First-principles data

Crystal  Symmetry  System  Theory  Remark  Result
monoclinic InAl₇N₈  Cm, monoclinic  antimony replacing indium, an ordered alloy, with the pure elements as reservoirs  rev-vdW-DF2 with HSE06 band edges  not checked against measurements  defect formation energy at mid-gap 1.70 eV; defect charge state q (E_F at midgap) 2 e
gas-phase EI fragmentation pathway HfF₂(OH) + e⁻ → [HfF₂]⁺ + OH + 2e⁻  -  -  B2GP-PLYP-D3(BJ)//ωB97X-D3(BJ)  not checked against measurements  thermochemical reaction threshold ΔE(0 K) 13.25 eV
O at an interstitial site in amorphous In-Ga-Zn oxide (In:Ga:Zn = 3:2:1 at. ratio)  -  at a site where it rests at charge 0 as a peroxide ion, with O bonded to In at 2.12 Å, In at 2.18 Å, and O bonded to In at 2.19 Å, In at 2.25 Å  HSE06 (relaxed in HSE06)  a learned potential made the glass; not checked against measurements, and a related check on crystals missed; the RPA puts such levels lower in energy; one site in one model  E_CBM - E(0/2−) 0.63 eV
gas-phase reaction Ni(CO)3(OH2) → Ni(CO)3 + H2O  -  -  ωB97M(2)//PBE0-D3(BJ)  this method missed its lab check  bond dissociation enthalpy (BDE) at 298 K 47.9 kJ/mol
alpha-alumina  R3̄c, rhombohedral  oxygen–hydrogen defect pair (Oᵢ–Hᵢ), charge +1, atom: O with 1 H at 1.05 Å, 4 Al at 1.91 to 2.29 Å and 1 O at 2.39 Å, 1.1 Å from the defect  PBEsol ΔSCF on r²SCAN geometries  such values missed their lab check  O 1s core-level binding energy shift from the defect-free crystal 1.78 eV
the reaction CH3C(O)2CHC(CH3)O* → acac* + O* on Rh(211)  -  acac: acetylacetonate  rev-vdW-DF2  this method missed its lab check  activation energy from the adsorbed reactant 0.38 eV
an isolated pair of neutral Y and Cd atoms  -  lowest electronic state found, relative to the separate atoms  scalar-relativistic PBE0  not checked against measurements  V(r = 1.3 Å) 62.36 eV; V(r = 1.4 Å) 42.81 eV; V(r = 1.5 Å) 29.78 eV; V(r = 1.6 Å) 20.81 eV; V(r = 1.8 Å) 10.37 eV; V(r = 2 Å) 5.173 eV
bare (111) face of platinum  -  reaction [C2H4O]H* + MoO2Cl2 → [C2H4O]MoO2Cl* + HCl at a full inhibitor layer of ethanol (bound by EtOH → C2H5O* + ½ H2; 4.2 per nm²), 1.67 nm² cell  optB88-vdW//r²SCAN+rVV10  not checked against measurements; the reference layer relaxed to a lower form  ΔE_rxn (separated reactants → adsorbed products) -0.36 eV
OH-covered monoclinic HfO₂(1̄11) (2.3 terminal OH nm⁻², 2.3 bridging OH nm⁻²)  -  band of the bend of OH bonded to two Hf (mixed with the Hf-O stretch of OH bonded to two Hf; the 2nd highest in wavenumber of 3 such; one mode per cell) at the reacting site before the step O-HfCl3* + H2O → O-HfCl2(OH)* + HCl (earlier: HfCl4 binds at O-H and loses Cl as HCl), 1.3 nm² cell  r²SCAN+rVV10  such values missed their lab check in r2SCAN+rVV10; less sure, as it couples to atoms that were held  harmonic wavenumber 605 cm^-1
wz-GaN with a cation-site Nd concentration of 16.7%  -  stress-free, one quasi-random Ga40Nd8N48 cell, lowest unconstrained path found for polarization reversal in 48 formula units  HSE06 on r²SCAN+rVV10 geometries  not checked against measurements  ΔE_sw (switching barrier) 72.1 meV per formula unit
F at the (221)[11̄0] Σ9 STGB of fcc Cu  -  substituting for Cu, 2.61 solute atoms per nm²  PBEsol + Landauer transport  the same calculation in r2SCAN missed its lab check on pure metals' clean boundaries  Δγ_GB (specific resistance change from the clean GB) 0.254 fΩ m²; AR 0.500 fΩ m²; R̄ 36.3 %; ballistic Landauer conductance per unit area 0.7265 ×10¹⁵ S/m²
reaction Cu(acac)2* → Cu(CH3C(O)CHC(CH2)O)(acac)* + H* on Al-terminated θ-CuAl2(001) precovered with 1.1 acac per nm²  -  1.83 nm² cell, acac: acetylacetonate  optB88-vdW//rev-vdW-DF2  the same calculation in rev-vdW-DF2 missed its lab check on clean surfaces' barriers; the clean surface's value is doubtful  ΔE_a,app (covered − clean), with gas-phase reference states -0.57 eV
Ne–Ba pair (neutral atoms, isolated)  -  lowest electronic state found, relative to the separate atoms  scalar-relativistic ωB97M-V  not checked against measurements  V(r = 2 Å) 2.343 eV; V(r = 2.2 Å) 1.113 eV; V(r = 2.4 Å) 0.557 eV; V(r = 2.6 Å) 0.309 eV; V(r = 2.8 Å) 0.194 eV; V(r = 3 Å) 0.131 eV
H-terminated Si(110) (apart from the reaction site)  -  band of the bend of SiH bonded to three Si (mixed with the bend of SiH bonded to Ge and two Si; one mode per cell) at the reacting site before the step SiH2Cl2(g) → SiHCl2* + H* (at two bonded surface atoms (bare Ge and bare Ge)), 1.3 nm² cell  r²SCAN+rVV10  not checked against measurements; this method's intensities are noisy on Si and Ge, and weak ones by twofold or more  IR intensity per cell with the field normal to the surface 0.0 km/mol
H-terminated Si₀.₅Ge₀.₅(100)-(2×1) surface with one H per dimer atom  -  etch step (*Si)2(*SiH)GeH + HF(g) → (*Si)(*SiH)GeHF + *SiH (HF breaking the Ge-Si back bond), at a site where one Ge atom starts bonded to H at 1.54, Si at 2.40, Si at 2.41, Si at 2.44 Å, 1.22 nm² cell  r²SCAN+rVV10  one random arrangement of the alloy  zero-point correction to the activation barrier from the adsorbed state -0.11 eV; ΔZPE of the transition state relative to the separated reactants -0.07 eV; ZPE correction to E_ads before reaction 0.04 eV; zero-point energy correction to the reaction energy, from separated reactants to product 0.01 eV
W on Hf's site near the interface of amorphous HfO2 on amorphous InGa3Zn2O8  -  0.6 Å into the amorphous HfO2 from interface 2, at a site bonded to 6 O  HISS  one site in one model; one charge is only metastable; the same calculation in HSE06 missed its lab check  ε(+1/0) − E_VBM, a-InGa₃Zn₂O₈ 3.91 eV
ZB indium phosphide  -  phosphorus–indium divacancy (Vac_P–Vac_In), charge +1, spin 1/2, about Cs symmetry, nucleus: P with 4 In at 2.56 Å, 4.09 Å from the atom with the most spin, mean of 2 alike  DD-PBE0 on HSE06 geometries  the isotropic part lacks core polarization  A_iso(³¹P) 21.9 MHz; axial hyperfine parameter b of phosphorus-31 (with A∥ = a + 2b) 17.7 MHz
In–I pair (neutral atoms, isolated)  -  lowest electronic state found, spin-unrestricted  scalar-relativistic LDA  unlike r2SCAN's  number of excess majority-spin electrons at a distance of 0.6 Å 2
gaseous ZrCl4(NMe3)  -  name: tetrachloro(trimethylamine)zirconium  ωB97M-V//ωB97X-D3(BJ)  -  Zr 4d weight in the excess-electron MO of the relaxed anion 74 %; Cl 3p weight in the excess-electron MO of the relaxed anion 15 %; fraction of the excess-electron orbital not spanned by the occupied free-atom shells at the anion equilibrium geometry 10 %; rms radius of the added electron's orbital at the anion equilibrium geometry 1.6 angstrom
N interstitial segregant at the (112)[11̄0] symmetrical tilt grain boundary in C11b-type WSi₂  -  one solute atom per 0.82 nm²  DFT (r2SCAN)  not checked against measurements  solute-induced change in the work of separation per solute atom in the Rice-Wang model, lowest-energy site on either fracture surface (negative = embrittling) -2.05 eV; change in ideal work of separation per area, solute in its most stable free-surface site on either side -0.40 J m-2; fracture-surface segregation energy, lowest over the sites of both surfaces, relative to interstitial solute in bulk WSi₂ (negative = attractive) -3.59 eV
the reaction Al(N(CH3)2)3* + TaF5* → Al(N(CH3)2)3F* + TaF4* on Al-terminated Al3Ta(110)  -  -  harmonic transition-state theory on optB88-vdW//rev-vdW-DF2  the same calculation in rev-vdW-DF2 missed its lab check on barriers; the barrier may be too low, as DFT didn't follow the whole path  log10 of the site-normalized forward rate constant in s⁻¹ at unit coverages, 200 °C 5.3; log10 of the site-normalized forward rate constant in s⁻¹ at unit coverages, 300 °C 6.7; log10 of the site-normalized forward rate constant in s⁻¹ at unit coverages, 400 °C 7.7; 300 °C reverse rate constant per site at unit coverages, log10(k/s⁻¹) 6.5
rutile TiO₂/SiO₂ (100) superlattice  -  3 and 3 cation planes in turn, stress-free, space group P2/m, the ideal rutile cell's axes  DFT (LDA)  the same calculation in r2SCAN+rVV10 missed its lab check; undoped rutile TiO2 comes out much too soft  frequency of the soft mode polarized along a 329 cm^-1; b-axis soft-mode frequency 222 cm^-1; c-axis soft-mode frequency 121 cm^-1; soft-mode share of the a-axis lattice permittivity 0.58; fractional soft-mode contribution to ε_ion along b 0.22; relative weight of the soft mode in the phonon part of the permittivity (E ∥ c) 0.23
HCO(a) → CO(a) + H(a) on the Ru(0001) facet  -  -  optB88-vdW//rev-vdW-DF2  not checked against measurements  reaction energy for separately adsorbed reactants and products -1.04 eV
CH₂NC* dissociation to CH₂* and CN* on the mixed Ni/Si termination of NiSi(010) (b < a < c setting)  -  -  r²SCAN+rVV10//rev-vdW-DF2  the same calculation in rev-vdW-DF2 missed its lab check  activation energy from the adsorbed reactant 1.15 eV